First-principles data

| Crystal | Symmetry | System | Theory | Remark | ω_max(Γ) [cm-1] |
|---|---|---|---|---|---|
| FNa₃Te | Pm3̄m | +2.4% uniaxial strain along [111] | DFT-PBEsol | without LO-TO splitting | 230 |
| Al₃RhSn₂Zr₃ | P6̄2m | - | DFT-PBEsol | without LO-TO splitting | 348 |
| FeIn₂PdTi₂Zn₂ | P4̄m2 | - | DFT-PBEsol | without LO-TO splitting | 262 |
| Mn₂Sn₂Y | I4/mmm | - | DFT-PBEsol | not the ground state; without LO-TO splitting | 247 |